Computed values

1. 4H-silicon carbide, point defect Pd_Si, 4H polytype, hexagonal silicon site, q = -1, 3 unpaired spins: DFT-PBEsol (remark: its small supercell probably lowers the symmetry; from a small supercell, whose images affect the defect strongly) distance from Pd to C (the 3 nearest C) 2.06 Å, stretching force constant between Pd and C (the 3 nearest C) 8.1 eV/Å², distance from Pd to C (the 4th nearest C) 2.08 Å, stretching force constant between Pd and C (the 4th nearest C) 7.7 eV/Å²